Simulation summary

Task: estimate the DD-r2SCAN result for Zr on Hf's site next to a vacancy of O in monoclinic HfO2 (P21/c) (on the O site with 4 Hf neighbours at a mean 2.20 Å, net spin 0 μB at charge 0 and 1 μB at charge -1) (remark: the host also self-traps holes; such values missed their lab check).
Answer: vertical photoluminescence energy for hole capture at charge -1 4.77 eV and vertical valence-band-to-defect transition energy, initial charge 0 6.41 eV

Task: estimate the RPBE ΔSCF on r2SCAN+rVV10 geometries result for an F atom (bonded to W, and to Ir of the surface; one of 2 alike) of intact adsorbed WF6 on Ir(111), with a quarter layer of O in fcc hollows (2×2) (coverage 0.98 per nm²) (remark: not checked against measurements; partly dissociated, with a bond stretched by over 18%; a bond of the surface opens).
Answer: F 1s binding energy shift relative to F bonded to W in gas-phase WF₆ (work function of the adsorbate-free surface added) -4.54 eV

Task: estimate the r2SCAN+rVV10 result for the reaction Mg(acnac)2* + 2 H* (on O) → Mg vacancy holding 2 H + Mg(acnac)2(g) (acnac = 4-iminopent-2-en-2-olate) at a top Mg atom (originally bonded to 5 O) on pristine MgO(100) surface (1.41 nm² cell) (remark: not checked against measurements).
Answer: E_des of the etch product 2.84 eV

Task: estimate the optB88-vdW//rev-vdW-DF2 result for breakdown of Mo(CO)₄ already adsorbed on molybdenum (111) into Mo(CO)₃* and CO* (remark: the same calculation in rev-vdW-DF2 missed its lab check).
Answer: barrier height from the adsorbed reactant to the transition state 0.05 eV

Task: estimate the HSE06 on r2SCAN geometries result for an O atom (bonded to 2 In and 1 Ga at 1.84 to 2.11 Å) in amorphous phase of In-Ga-Zn-O with 3:1:1 cation stoichiometry (defect-free, quenched sample 3) (remark: such values missed their lab check; a learned potential made the glass).
Answer: ¹⁷O quadrupole coupling constant (C_Q) 4.60 MHz

Q: What does binary-encounter-Bethe (BEB) theory on Hartree-Fock orbitals with an ωB97M-V threshold give for gaseous PhNHMe (name: N-methylaniline) (remark: not checked against measurements)?
A: The electron-impact ionisation rate coefficient for Maxwellian electrons at kT = 2 eV is 8.9e-16 m³/s, the electron-impact ionisation rate coefficient for Maxwellian electrons at kT = 3 eV is 5.2e-15 m³/s, the electron-impact ionisation rate coefficient for Maxwellian electrons at kT = 5 eV is 2.7e-14 m³/s and the electron-impact ionisation rate coefficient for Maxwellian electrons at kT = 10 eV is 1.3e-13 m³/s.

Task: estimate the HSE06 on r2SCAN geometries result for a Ga atom (bonded to 4 O; 3.69 Å from the defect) at interstitial H (charge -1; as H on metal; nearest metals Ga at 1.6 Å, Zn at 1.7 Å, In at 3.3 Å, Ga at 3.4 Å and In at 3.4 Å) in amorphous InGaZnO4 of low density (5.24 g/cm³) (remark: such values missed their lab check; a learned potential made the glass; usually not the lowest form at this charge).
Answer: quadrupole interaction constant C_Q of the ⁷¹Ga nucleus -16.3 MHz

Q: What does r2SCAN+rVV10 give for a cluster of 3 Co atoms on TiN(111) where the next N layer is replaced in full by F (lowest form found, unreacted with the surface) (remark: this method missed its lab check; rests on an intact structure that is metastable against reacting with the surface; an idealized termination; the reference is hcp Co, though this method puts fcc lower)?
A: The E/atom above the bulk metal is 3.16 eV.